r2SCAN+rVV10 gives the etch step *GaF + HF(g) → *GaF-F + H (on 1 As) (HF splitting its H-F bond; once the site has reacted with 1 HF) on pristine GaAs(110) (A_cell = 1.35 nm²) (remark: the saddle covers only a later part of the step; charges from the smooth valence density) an atoms-in-molecules charge on the reacting gallium atom in the transition structure of 0.96 e, an atoms-in-molecules charge on the reacting arsenic atom in the transition structure of -0.64 e, an atoms-in-molecules charge on the reacting fluorine atom in the transition structure of -0.73 e and an atoms-in-molecules charge on the reacting hydrogen atom in the transition structure of 0.34 e.
LAK on r2SCAN geometries gives a Zn atom (bonded to 4 O; 3.04 Å from the defect) at interstitial H (charge -1; as a hydroxyl; nearest metals Zn at 2.5 Å, Zn at 2.6 Å, Ga at 2.7 Å, In at 2.9 Å and Zn at 3.0 Å) in amorphous oxide with a metal composition of In:Ga:Zn = 1:1:2 (remark: such values missed their lab check; a learned potential made the glass; metals trap two of the electrons, and in HSE06 such forms are almost never as stable as charge +1; includes a lasting rearrangement of the glass) a C_Q(⁶⁷Zn) of -18.9 MHz.
r2SCAN+rVV10 gives the reaction O-H* + SiH2(NEt2)2 → O-SiH2(NEt2)* + HNEt2 (first ligand exchange) on hydroxylated anatase TiO2(001) surface with a terminal OH density of 4.7 nm⁻² (in-plane supercell area 1.28 nm²) (remark: the saddle covers only a later part of the step) a ZPE correction to the activation barrier, measured from the start of the path of -0.08 eV and a ZPE(TS) − ZPE(separated reactants) of 0.00 eV.
HSE06 on r2SCAN geometries predicts that a Ga atom (bonded to 4 O at 1.82 to 1.88 Å) in amorphous oxide with a metal composition of In:Ga:Zn = 3:2:1 (quenched structure 8, no defects) (remark: such values missed their lab check; a learned potential made the glass; the sign means little, as η is near 1) has a NQCC C_Q for Ga-71 of 15.3 MHz.
B3LYP-D4/C-PCM gives the aqueous cleavage of the Si-B bond of SiF3-BH3⁻ (a cluster model of boron-doped silicon) by HF (3 further explicit waters, etchant at 1 mol/L, associative path) (remark: this method missed its lab check) a Gibbs free energy rise ΔG (25 °C, between the two barrier-defining points of ωB97M-V) of 119.8 kJ/mol.
r2SCAN molecular dynamics predicts that one impact of a neutral 50 eV Ar atom on Si(100)-(2×1), with one H on each dimer atom (incident at 75° from the normal, on a line that passes 1.61 Å from H 1.4 Å above the top and 0.75 Å from H 1.4 Å above the top, slab at 0 K, depths below the host's highest atom, negative above it) (remark: one trajectory, not a mean) has a projectile kinetic energy Ek at time 25.9 fs of 50.02 eV, a projectile kinetic energy Ek at time 30.1 fs of 49.93 eV, a projectile kinetic energy Ek at time 64.7 fs of 40.85 eV, a projectile kinetic energy Ek at time 91.2 fs of 36.65 eV, a projectile kinetic energy Ek at time 96.9 fs of 35.39 eV and a projectile kinetic energy Ek at time 137.1 fs of 35.78 eV.
BEEF-vdW on rev-vdW-DF2 geometries predicts that an ordered monolayer of the thiol C11H25NS (R-SH → RS* + ½ H2, R = 11-aminoundecyl) on Co(0001) (clean surface) (molecules packed at 5.44 per nm², 2 to a cell) (remark: not checked against measurements; uncertain by about 0.2 μB) has a coating-induced spin moment change of the ferromagnetic slab of -0.3 μB per molecule.
DFT (r2SCAN) gives V_O in a-In-Sb-O (In:Sb = 5:1) (10 electron-trapping sites sampled, Fermi level at the CBM) (remark: a learned potential made the glass; not checked against measurements) a fraction of sites with stable charge state +2 of 100 %.
HISS gives a vacancy of O next to interstitial H in monoclinic HfO2 (P21/c) (on the O site with 3 Hf neighbours at a mean 2.08 Å, net spin 1 μB at charge 0 and 0 μB at charge -1, in a metastable form at charge -1) (remark: one charge is never the lowest (negative U); such values missed their lab check) a vertical excitation energy from the defect level to the CBM, initial charge state -1 of 2.46 eV.
DFT (r2SCAN) predicts that an unsupported (100) film with a thickness of 2.98 nm, made of zirconium(III) nitride (ZrN) (Fm-3m, no. 225) (13-monolayer film, J ∥ [011], 300 K) (remark: not checked against measurements) has a ballistic conductance per unit width at E − EF = -0.2 eV of 36.7 G₀/nm, a ballistic conductance per unit width at E − EF = -0.1 eV of 38.2 G₀/nm, a ballistic conductance per unit width at E − EF = +0.1 eV of 39.5 G₀/nm and a ballistic conductance per unit width at E − EF = +0.2 eV of 41.1 G₀/nm.
rev-vdW-DF2 predicts that WOCl4 on Si-terminated tetragonal WSi2(112) in the presence of preadsorbed chlorine (6.4 × 10¹⁴ atoms/cm²) (slab cell with a surface area of 1.24 nm²) (remark: this method missed its lab check on clean surfaces; the surface itself rearranges; the layer has a lower arrangement that the search missed; may include a further rebuilding of the surface) has an adsorbate binding energy (negative = attractive) of -0.50 eV.
HSE06 (relaxed in HSE06) gives O interstitial in amorphous In-Zn-O (In:Zn = 2:1) (at a site where it rests at charge 0 as a peroxide ion, with O bonded to In at 2.26 Å, In at 2.31 Å, In at 2.34 Å, and O bonded to In at 2.22 Å, In at 2.33 Å, Zn at 2.47 Å) (remark: a learned potential made the glass; not checked against measurements, and a related check on crystals missed; one site in one model; includes a lasting rearrangement of the glass) a transition level ε(-/0) measured down from the CBM of 0.36 eV.
DFT (r2SCAN) gives an In atom (neighbours O at 2.05, 2.17, 2.17 and 2.28 Å; H at 1.77 Å; nearest metal Zn at 2.99 Å; 1.77 Å from the defect) at an O vacancy with one H 2.2 Å away (charge -1; as H on metal; the missing O was bonded to 3 In and 1 Ga; the metals nearest to the vacant site are Ga at 1.6 Å, In at 2.2 Å, In at 2.5 Å, In at 2.5 Å and Ga at 3.4 Å) in amorphous oxide with a metal composition of In:Ga:Zn = 2:1:2 (remark: such values missed their lab check, which had only other elements; a learned potential made the glass; it may ionize in a larger cell; metals trap two of the electrons, and in HSE06 such forms are almost never as stable as charge +1; the sign means little, as η is near 1) a ¹¹⁵In NQCC (C_Q) of -195 MHz and an EFG tensor asymmetry of 0.97.
DFT (r2SCAN) gives an H atom (of a hydroxyl; nearest O at 1.004 and 1.55 Å; its O has Ga at 1.93 Å (which has 3 O), In at 2.27 Å (6 O), Zn at 2.28 Å (5 O)) at interstitial H (charge -1; as a hydroxyl; nearest metals Zn at 2.5 Å, In at 2.6 Å, In at 2.6 Å, Ga at 2.6 Å and In at 2.9 Å) in amorphous oxide with a metal composition of In:Ga:Zn = 3:1:1 (remark: such values missed their lab check, which had only other elements; a learned potential made the glass; metals trap two of the electrons, and in HSE06 such forms are almost never as stable as charge +1; includes a lasting rearrangement of the glass) a ²H quadrupole coupling C_Q (eQV_zz/h) of 0.179 MHz and an EFG tensor asymmetry of 0.04.
RPBE on rescaled r2SCAN geometries predicts that the substitutional-interstitial Mn-O pair (Mn on the Ru site) in elemental ruthenium (Ru) (P6_3/mmc, no. 194) (3.22 Å pair in a 96-site cell, 2 host atoms common to both first shells, O–Ru coordination number 4) (remark: not checked against measurements; the functionals find different magnetic states) has a pair binding energy (positive when binding is favorable) of -0.010 eV.
HSE06 on r2SCAN geometries gives an O atom (bonded to 1 In and 2 Ga; 3.48 Å from the defect) at interstitial H (charge -1; as a hydroxyl; nearest metals Ga at 2.3 Å, Zn at 2.5 Å, In at 2.6 Å, Ga at 3.1 Å and In at 3.1 Å) in amorphous oxide with a metal composition of In:Ga:Zn = 2:3:1 (remark: such values missed their lab check; a learned potential made the glass; metals trap two of the electrons, and in HSE06 such forms are almost never as stable as charge +1; includes a lasting rearrangement of the glass) a nuclear quadrupole coupling constant C_Q of ¹⁷O of 5.39 MHz.
PBEsol ΔSCF on r2SCAN+rVV10 geometries gives a C atom (in C6H14N; bonded to H, N and 2 C; one of 2 alike) of the adsorbed product of the step SiH3* → SiH2* + H* (earlier: SiH3(NiPr2) dissociates at its bond to NiPr2) on clean TiN(100) surface (0.86 nm⁻² coverage) (remark: its lab check passed, but had no case like this; the product may have lower forms; the hole is probably overscreened in this small cell) a C 1s binding energy (referenced to the Fermi level, calibrated to one measured line) of 286.21 eV.
hybrid DFT (HSE06) gives the nitrogen–nitrogen complex (N_O–N_O) in theta-aluminium oxide (charge -1, spin 1/2, on the O site with 3 Al at a mean 1.79 Å and the O site with 3 Al at a mean 1.79 Å, about C2h symmetry, nucleus: O with 4 Al at 1.80 to 2.05 Å, 2.79 Å from the atom with the most spin, mean of 4 alike) (remark: this charge is never the stable one) a ¹⁷O HFC principal value Aii (lowest in magnitude) of 3.68 MHz, a ¹⁷O principal hyperfine coupling constant (middle by magnitude) of 4.07 MHz, a largest-magnitude principal value of the ¹⁷O hyperfine tensor of 4.16 MHz and a core-polarisation term of the isotropic ¹⁷O HFCC of -0.18 MHz.
r2SCAN+rVV10 predicts that the etch step (*C)3Si• + NF3(g) → (*C)3SiF + NF2(g) (the dangling bond taking F from NF3) on 4H-SiC(0001) slab whose top-layer Si atoms are each capped with a single H (A_cell = 0.98 nm²) (remark: on the hexagonally stacked one of this polytype's two terraces) has a Si-F distance at the transition state (a bond that the reaction forms) of 2.71 Å, a scissile F–N bond length in the transition structure of 1.49 Å and a lower-bound value of the transition structure's imaginary frequency of 253 cm^-1.
optB86b-vdW on r2SCAN geometries predicts that La migration by the vacancy mechanism in TaN (P-6m2) (on Ta's site, paired with a vacancy of Ta) (remark: not checked against measurements; may not be converged with the cell's size; a structure wasn't relaxed in its final electronic state) has a binding energy of the solute–vacancy pair (positive values mean binding) of 1.92 eV.
r2SCAN ΔSCF gives a scandium substitutional on aluminum (Sc_Al) in rhombohedral lanthanum aluminum oxide (charge 0, atom: Al with 6 O at 1.84 to 1.92 Å, 3.8 Å from the defect) (remark: such values missed their lab check, which had only other elements) a change in aluminum 2p binding energy from its perfect-crystal value of -0.15 eV, an Al 2p initial-state CLS vs. defect-free bulk of -0.14 eV and a final-state contribution to the Al 2p core-level shift relative to the perfect crystal of -0.01 eV.
RPBE predicts that C11b MoSi2 with Cu substituted on Si sites at the (114)[1-10] symmetric tilt grain boundary (one impurity atom per 0.81 nm²) (remark: not checked against measurements; the fracture surfaces are metastable) has a Rice-Wang change in work of separation per solute atom, solute left in its as-cleaved position (negative if embrittling) of 0.46 eV.
HISS predicts that a Si DB backed by three Si atoms near the Si(001)/Al2O3 interface (0.5 Å into the Si from interface 2, the lower (001) face of Si against Al2O3, total charge 0, reaction: among the atoms of Si-Cl + H2O, a step that breaks Si-Cl, Al-O and O-H and forms Si-O, Al-Cl and O-H) (remark: one path at one site in one model; the products have a lower arrangement; not checked against measurements) has an energy of reaction (final minus initial state) of -0.54 eV.
optB88-vdW//rev-vdW-DF2 gives NH3 adsorbed on Ir(211) precovered with 1.8 CH2CHCH2 per nm² (1.09 nm² cell) (remark: the same calculation in rev-vdW-DF2 missed its lab check on clean surfaces) an adsorbate binding energy (negative = attractive) of -1.14 eV and a change in adsorption energy relative to the clean surface (positive = weaker binding) of 0.30 eV.